Simulation summary

SevenNet-0 (machine-learned potential) gives ordered Hf0.5Zr0.5N [C2] an E_form of -1.75 eV per atom.

LDA predicts that Al4PAsSb2 [P1] (remark: doubtful: it includes the strain energy of another functional's geometry) has an E_form of -0.30 eV per atom.

LDA predicts that HfNbSn2Te8 [Cm] (remark: doubtful: it includes the strain energy of another functional's geometry) has an E_form of -0.33 eV per atom.

Experiment gives TiN (Fm-3m) a formation enthalpy of -80.5 kcal/mol (face-centred cubic). r2SCAN predicts that TiN has an E_form of -1.95 eV per atom.

PET-OMat-S (machine-learned potential) gives YGa5N6 [C2/m] an E_form of -0.28 eV per atom.

PBE predicts that W3TaS2Se6 [Pm] (remark: doubtful: it includes the strain energy of another functional's geometry) has an E_form of -0.63 eV per atom.

r2SCAN predicts that TiTaSi2 [P-6m2] (remark: doubtful: it includes the strain energy of another functional's geometry) has an E_form of -0.35 eV per atom.

PBE+D3(BJ) predicts that SnMo3S8 [P-6m2] has an E_form of -0.74 eV per atom.